Computed values

glassy InGaZnO4, Ga atom (neighbours O at 1.89, 1.94, 1.97 and 1.99 Å; H at 1.64 Å; nearest metal In at 2.97 Å; 1.64 Å from the defect) at an O vacancy holding one H (charge 0; as H on metal; the missing O was bonded to 2 In, 1 Ga and 1 Zn; nearest metals Ga at 2.1 Å, In at 2.2 Å, Zn at 2.3 Å, In at 2.3 Å and Zn at 3.3 Å); LAK on r2SCAN geometries (remark: a learned potential made the glass; the structure isn't a minimum in HSE06; it may ionize in a larger cell; this form is never the stable one in HSE06); atomic s spin population ρs in the PAW sphere 0.010 electrons; p-orbital spin population in the atom's PAW sphere 0.013 electrons; d-orbital spin population in the atom's PAW sphere 0.003 electrons